Computed values

Task: estimate the PBE result for SnSi2CGe2 [I-4m2] (remark: doubtful: it includes the strain energy of another functional's geometry).
Answer: E$_f$ 0.47 eV atom⁻¹

Task: estimate the PBEsol result for PbGe$_9$ [Imm2].
Answer: E$_f$ 0.07 eV atom⁻¹

Task: estimate the revPBE result for Nb$_6$GaPb [Pm$\bar{3}$] (remark: doubtful: it includes the strain energy of another functional's geometry).
Answer: E$_f$ 0.01 eV atom⁻¹

Q: What does PBE give for Sr2ZrSnO6 [Amm2] (remark: doubtful: it includes the strain energy of another functional's geometry)?
A: The E$_f$ is -2.74 eV atom⁻¹.

Q: What does LDA give for Os$_4$Hg$_3$Si$_3$ [C2/m]?
A: The E$_f$ is 0.10 eV atom⁻¹.

Task: estimate the PET-MAD-S 1.6 (machine-learned potential) result for In$_5$GaN$_3$As$_3$ [Cm].
Answer: E$_f$ -0.13 eV atom⁻¹

Task: estimate the r2SCAN result for HfNbO4 [P-4m2] (remark: doubtful: it includes the strain energy of another functional's geometry).
Answer: E$_f$ -3.16 eV atom⁻¹

Task: estimate the PBE result for SiGe [I-4m2].
Answer: E$_f$ 0.32 eV atom⁻¹

Q: What does AM05 give for In$_2$AlGaP$_3$As [Amm2]?
A: The E$_f$ is -0.30 eV atom⁻¹.

Task: estimate the PBE result for SmMn$_4$GeSi [Pnnm].
Answer: E$_f$ -0.35 eV atom⁻¹

When ZnTe (zincblende, F-43m) is measured, the formation enthalpy is -120.5 kJ/mol, or -0.6244 eV/atom (298 K).
Q: What does MACE-MPA-0 (machine-learned potential) give for ZnTe [Cmcm]?
A: The E$_f$ is -0.19 eV atom⁻¹.

Task: estimate the PBEsol result for calcite-type AlBO3 [R-3c].
Answer: E$_f$ -2.83 eV atom⁻¹